- Cs3KAu2AsP (space group Pm), -1% biaxial strain in the (001) plane: hybrid DFT (HSE06) calculated smallest direct gap 1.474 eV